DFT results

Task: estimate the HSE06 ΔSCF on r2SCAN+rVV10 geometries result for a surface N atom (bonded to H and 2 Si; 1.9 Å below the surface's top heavy atom; one of 9 alike) of β-Si3N4(0001) with 6.0 Cl and 6.0 NH per nm² (remark: its lab check passed, but had no case like this).
Answer: core-level N 1s binding energy (from the vacuum level, calibrated to one measured line) 403.15 eV and core-level N 1s binding-energy shift (relative to the substrate's own line) 0.43 eV

Task: estimate the PBEsol ΔSCF on r2SCAN+rVV10 geometries result for an N atom (in C4H12N, which has no bond to the surface; bonded to 2 H and 2 C; donating 2 H bonds to O) of reacted HNEt2 (turned into C4H12N (with H from the slab, with no bond to the surface)) on SiO$_{2}$(101) (α-cristobalite, single SiOH: 4.9 nm⁻²) (surface concentration Γ = 0.61 nm⁻²) (remark: its lab check passed, but had no case like this; other products may be lower).
Answer: core-level N 1s binding energy (from the vacuum level of the adsorbate-free surface, calibrated to one measured line) 406.73 eV

Q: What does r2SCAN ΔSCF on r2SCAN+rVV10 geometries give for an N atom (in C4H12NSi; bonded to H, C and Si, and to Hf of the surface) of reacted SiH2(NHtBu)2 (split into C4H12NSi (on Hf and O) and C4H10N (on Hf)) on bare ($\bar{1}$11) surface of monoclinic HfO$_{2}$ (surface concentration Γ = 0.76 nm⁻²) (remark: its lab check passed, but had no case like this; other products may be lower)?
A: The core-level N 1s binding energy (from the vacuum level of the adsorbate-free surface, calibrated to one measured line) is 404.58 eV.